First-principles data

Calculations on the reaction N-H* + Hf(NO3)4 → N-Hf(NO3)3* + HNO3 on β-Si3N4(0001) with mixed OH/NH termination (6.0 and 6.0 groups per nm², respectively) (1.50 nm² supercell) with r²SCAN+rVV10 (remark: other bonds change too; the slab has a lower form) yield a Hf–N bond length of the newly formed bond in the product of 2.30 Å.

Calculations on the dissociation of gaseous Mo(C2H4) into Mo and C2H4 with r²SCAN-D4//ωB97X-D3(BJ) (remark: not checked against measurements) yield a D_0 of 0.88 eV.

Calculations on Si2Cl6 on hydroxylated α-Al2O3(0001) with 15.3 bridging OH per nm² (intact molecule, surface coverage 0.73 nm^-2) with rev-vdW-DF2//r²SCAN+rVV10 (remark: not checked against measurements; partly dissociated, with a bond stretched by over 18%; a bond of the surface opens) yield an E_ad (negative values indicate attraction to the surface) of -0.87 eV.

With ωB97M-V//ωB97X-D3(BJ), we obtain for gaseous Rh(allyl)(CO)3 (name: (allyl)tricarbonylrhodium) a contribution of carbon 2p atomic orbitals to the molecular orbital holding the excess electron in the rearranged anion of 57 %, a contribution of rhodium 4d atomic orbitals to the molecular orbital holding the excess electron in the rearranged anion of 18 %, a contribution of oxygen 2p atomic orbitals to the molecular orbital holding the excess electron in the rearranged anion of 10 %, a contribution of carbon 2s atomic orbitals to the molecular orbital holding the excess electron in the rearranged anion of 8 %, an attached-electron orbital fraction outside the space of occupied free-atom shells at the rearranged anion geometry of 7 % and an RMS radius of the excess-electron orbital in the rearranged anion of 2.4 Å.